Computed values

An In atom (bonded to 5 O; to 4 O without the defect; 2.97 Å from the defect) at an O vacancy (charge +2; the missing O was bonded to 1 In and 1 Ga; nearest metals In at 2.4 Å, Ga at 2.5 Å, In at 3.0 Å, Ga at 3.3 Å and Zn at 3.3 Å) in a-InGaZnO4 at a low density of 4.75 g/cm³ was studied in r2SCAN (remark: not checked against measurements; a learned potential made the glass; includes a lasting rearrangement of the glass; without the cell's charged background, about 0.2 eV higher per unit of positive charge; with the core hole its sign may differ), where its initial-state indium 1s core-electron binding energy minus its mean value in the film without defects equals 0.26 eV and its initial-state indium 1s core-electron binding energy minus that of the same atom without the defect equals 0.09 eV.
Within r2SCAN, an In atom (bonded to 5 O; 3.81 Å from the defect) at interstitial H (charge -1; as H on metal; nearest metals In at 1.7 Å, Ga at 1.9 Å, Zn at 2.9 Å, Ga at 3.0 Å and Ga at 3.2 Å) in non-crystalline In–Ga–Zn oxide with [In]:[Ga]:[Zn] = 3:1:2 (remark: not checked against measurements; a learned potential made the glass; usually not the lowest form at this charge; without the cell's charged background, about 0.2 eV higher per unit of positive charge; with the core hole its sign may differ) is found to have an initial-state indium 1s core-electron binding energy minus its mean value in the film without defects of -0.19 eV and an initial-state indium 1s core-electron binding energy minus that of the same atom without the defect of 0.04 eV.